Simulation summary

orthorhombic ScMoSi [Pnma, #62] by r²SCAN (remark: metallic, and in good metals electrons carry most of the heat) => ratio of bulk modulus to shear modulus 1.63, v_l 7.03 km/s, transverse sound velocity 4.09 km/s, average speed of sound 4.53 km/s, T_Debye 526 K, minimum lattice thermal conductivity κ_min 1.3 W/mK
Sc5Si2Te2 [Cmce] by r²SCAN (remark: metallic, and in good metals electrons carry most of the heat) => ratio of bulk modulus to shear modulus 1.58, v_l 5.50 km/s, transverse sound velocity 3.22 km/s, average speed of sound 3.57 km/s, T_Debye 383 K, minimum lattice thermal conductivity κ_min 0.86 W/mK
rhombohedral Mg₄Pt₅Sn₆ [R3m, #160] by r²SCAN (remark: metallic, and in good metals electrons carry most of the heat) => ratio of bulk modulus to shear modulus 2.93, v_l 4.01 km/s, transverse sound velocity 1.94 km/s, average speed of sound 2.18 km/s, T_Debye 235 K, minimum lattice thermal conductivity κ_min 0.57 W/mK
orthorhombic BaCuO₂ [Cmcm, #63] by r²SCAN => ratio of bulk modulus to shear modulus 2.42, v_l 4.83 km/s, transverse sound velocity 2.49 km/s, average speed of sound 2.79 km/s, T_Debye 327 K, minimum lattice thermal conductivity κ_min 0.84 W/mK
Zr3CoGa5 [P-62m] by r²SCAN (remark: metallic, and in good metals electrons carry most of the heat) => ratio of bulk modulus to shear modulus 1.53, v_l 5.72 km/s, transverse sound velocity 3.38 km/s, average speed of sound 3.74 km/s, T_Debye 437 K, minimum lattice thermal conductivity κ_min 1.1 W/mK
tetragonal YCr₂Fe₂ [I4/mmm, #139] by r²SCAN (remark: metallic, and in good metals electrons carry most of the heat) => ratio of bulk modulus to shear modulus 1.35, v_l 4.76 km/s, transverse sound velocity 2.90 km/s, average speed of sound 3.21 km/s, T_Debye 378 K, minimum lattice thermal conductivity κ_min 0.92 W/mK
cubic AgMgCr₄Se₈ [F4̄3m, #216] by r²SCAN (remark: metallic, and in good metals electrons carry most of the heat) => ratio of bulk modulus to shear modulus 4.20, v_l 4.21 km/s, transverse sound velocity 1.79 km/s, average speed of sound 2.03 km/s, T_Debye 216 K, minimum lattice thermal conductivity κ_min 0.55 W/mK
tetragonal Sr₂Pd₄Ge₃Bi [P4̄m2, #115] by r²SCAN (remark: metallic, and in good metals electrons carry most of the heat) => ratio of bulk modulus to shear modulus 3.84, v_l 3.83 km/s, transverse sound velocity 1.68 km/s, average speed of sound 1.90 km/s, T_Debye 204 K, minimum lattice thermal conductivity κ_min 0.52 W/mK
NbMnRuGe [F-43m] by r²SCAN => ratio of bulk modulus to shear modulus 2.22, v_l 6.39 km/s, transverse sound velocity 3.39 km/s, average speed of sound 3.79 km/s, T_Debye 470 K, minimum lattice thermal conductivity κ_min 1.3 W/mK
Ca8P5Se [I-4] by r²SCAN (remark: metallic, and in good metals electrons carry most of the heat) => ratio of bulk modulus to shear modulus 1.70, v_l 5.80 km/s, transverse sound velocity 3.33 km/s, average speed of sound 3.70 km/s, T_Debye 382 K, minimum lattice thermal conductivity κ_min 0.84 W/mK
rhombohedral Y₃Ni₇Si₂ [R3̄m, #166] by r²SCAN (remark: metallic, and in good metals electrons carry most of the heat) => ratio of bulk modulus to shear modulus 2.26, v_l 5.64 km/s, transverse sound velocity 2.97 km/s, average speed of sound 3.32 km/s, T_Debye 406 K, minimum lattice thermal conductivity κ_min 1.1 W/mK
monoclinic TiNi₄Ir [C2/m, #12] by r²SCAN (remark: metallic, and in good metals electrons carry most of the heat) => ratio of bulk modulus to shear modulus 2.51, v_l 5.66 km/s, transverse sound velocity 2.89 km/s, average speed of sound 3.24 km/s, T_Debye 423 K, minimum lattice thermal conductivity κ_min 1.2 W/mK
tetragonal Mg₆CdZnO₈ [P4/mmm, #123] by r²SCAN => ratio of bulk modulus to shear modulus 1.59, v_l 8.06 km/s, transverse sound velocity 4.72 km/s, average speed of sound 5.23 km/s, T_Debye 723 K, minimum lattice thermal conductivity κ_min 2.1 W/mK
triclinic C₁₀H₉CdNO₈ [P1̄, #2] by r2SCAN+rVV10 => ratio of bulk modulus to shear modulus 2.17, v_l 3.62 km/s, transverse sound velocity 1.93 km/s, average speed of sound 2.16 km/s, T_Debye 302 K, minimum lattice thermal conductivity κ_min 0.92 W/mK
tetragonal Ba₂RhZn₄ [I4/mmm, #139] by r²SCAN (remark: metallic, and in good metals electrons carry most of the heat) => ratio of bulk modulus to shear modulus 2.71, v_l 3.28 km/s, transverse sound velocity 1.63 km/s, average speed of sound 1.83 km/s, T_Debye 178 K, minimum lattice thermal conductivity κ_min 0.39 W/mK
AgAlSbS4 [Imma] by r²SCAN (remark: metallic, and in good metals electrons carry most of the heat) => ratio of bulk modulus to shear modulus 3.50, v_l 4.83 km/s, transverse sound velocity 2.20 km/s, average speed of sound 2.48 km/s, T_Debye 267 K, minimum lattice thermal conductivity κ_min 0.67 W/mK
monoclinic CuSO₄ [P2₁/m, #11] by r2SCAN+rVV10 => ratio of bulk modulus to shear modulus 1.49, v_l 3.83 km/s, transverse sound velocity 2.28 km/s, average speed of sound 2.52 km/s, T_Debye 326 K, minimum lattice thermal conductivity κ_min 0.88 W/mK
orthorhombic AgFe(SeO₃)₂ [Pna2₁, #33] by r2SCAN+U => ratio of bulk modulus to shear modulus 2.30, v_l 4.21 km/s, transverse sound velocity 2.21 km/s, average speed of sound 2.47 km/s, T_Debye 304 K, minimum lattice thermal conductivity κ_min 0.82 W/mK
Ca4Ag3Au [P4/mmm] by r²SCAN (remark: metallic, and in good metals electrons carry most of the heat) => ratio of bulk modulus to shear modulus 2.64, v_l 3.38 km/s, transverse sound velocity 1.69 km/s, average speed of sound 1.90 km/s, T_Debye 194 K, minimum lattice thermal conductivity κ_min 0.44 W/mK
monoclinic Ba₃GaBi [C2/m, #12] by r2SCAN+rVV10 (remark: metallic, and in good metals electrons carry most of the heat) => ratio of bulk modulus to shear modulus 2.10, v_l 2.48 km/s, transverse sound velocity 1.34 km/s, average speed of sound 1.50 km/s, T_Debye 128 K, minimum lattice thermal conductivity κ_min 0.24 W/mK
tetragonal LaY₂Ni₂B₂N₃ [I4/mmm, #139] by r²SCAN (remark: metallic, and in good metals electrons carry most of the heat) => ratio of bulk modulus to shear modulus 1.82, v_l 6.76 km/s, transverse sound velocity 3.81 km/s, average speed of sound 4.24 km/s, T_Debye 539 K, minimum lattice thermal conductivity κ_min 1.5 W/mK
hexagonal Zr₃Mn₃Ge₂Si [P6̄2m, #189] by r²SCAN (remark: metallic, and in good metals electrons carry most of the heat) => ratio of bulk modulus to shear modulus 1.48, v_l 5.91 km/s, transverse sound velocity 3.53 km/s, average speed of sound 3.90 km/s, T_Debye 454 K, minimum lattice thermal conductivity κ_min 1.1 W/mK
C14 TiFe₂ by r²SCAN (remark: metallic, and in good metals electrons carry most of the heat) => ratio of bulk modulus to shear modulus 1.68, v_l 6.28 km/s, transverse sound velocity 3.62 km/s, average speed of sound 4.01 km/s, T_Debye 505 K, minimum lattice thermal conductivity κ_min 1.3 W/mK
triclinic CrTa₂Te₆ [P1̄, #2] by r2SCAN+rVV10 (remark: metallic, and in good metals electrons carry most of the heat) => ratio of bulk modulus to shear modulus 1.53, v_l 2.56 km/s, transverse sound velocity 1.51 km/s, average speed of sound 1.67 km/s, T_Debye 164 K, minimum lattice thermal conductivity κ_min 0.34 W/mK
monoclinic Ca₂ZrTiN₄ [P2/m, #10] by r²SCAN => ratio of bulk modulus to shear modulus 1.33, v_l 8.91 km/s, transverse sound velocity 5.47 km/s, average speed of sound 6.03 km/s, T_Debye 776 K, minimum lattice thermal conductivity κ_min 2.1 W/mK
orthorhombic Ni₅GaAs₂ [Immm, #71] by r²SCAN (remark: metallic, and in good metals electrons carry most of the heat) => ratio of bulk modulus to shear modulus 2.65, v_l 5.51 km/s, transverse sound velocity 2.76 km/s, average speed of sound 3.10 km/s, T_Debye 396 K, minimum lattice thermal conductivity κ_min 1.1 W/mK
Mg2CrV3O8 [R-3] by r2SCAN+U => ratio of bulk modulus to shear modulus 2.54, v_l 8.02 km/s, transverse sound velocity 4.07 km/s, average speed of sound 4.56 km/s, T_Debye 618 K, minimum lattice thermal conductivity κ_min 1.9 W/mK
monoclinic Ti₄VN₅ [C2/m, #12] by r²SCAN (remark: metallic, and in good metals electrons carry most of the heat) => ratio of bulk modulus to shear modulus 1.45, v_l 9.95 km/s, transverse sound velocity 5.96 km/s, average speed of sound 6.59 km/s, T_Debye 930 K, minimum lattice thermal conductivity κ_min 2.7 W/mK
ZrCo5Si3 [P63/m] by r²SCAN (remark: metallic, and in good metals electrons carry most of the heat) => ratio of bulk modulus to shear modulus 2.01, v_l 6.98 km/s, transverse sound velocity 3.82 km/s, average speed of sound 4.26 km/s, T_Debye 553 K, minimum lattice thermal conductivity κ_min 1.5 W/mK
tetragonal Co₃GaAl₂ [P4/mmm, #123] by r²SCAN (remark: metallic, and in good metals electrons carry most of the heat) => ratio of bulk modulus to shear modulus 1.42, v_l 6.87 km/s, transverse sound velocity 4.13 km/s, average speed of sound 4.57 km/s, T_Debye 603 K, minimum lattice thermal conductivity κ_min 1.7 W/mK
ZnBeTe2 [Cm] by r2SCAN+rVV10 => ratio of bulk modulus to shear modulus 1.76, v_l 4.25 km/s, transverse sound velocity 2.42 km/s, average speed of sound 2.69 km/s, T_Debye 273 K, minimum lattice thermal conductivity κ_min 0.59 W/mK
rhombohedral PdTi₃Se₆ [R3̄, #148] by r²SCAN (remark: metallic, and in good metals electrons carry most of the heat) => ratio of bulk modulus to shear modulus 1.94, v_l 4.18 km/s, transverse sound velocity 2.31 km/s, average speed of sound 2.57 km/s, T_Debye 279 K, minimum lattice thermal conductivity κ_min 0.65 W/mK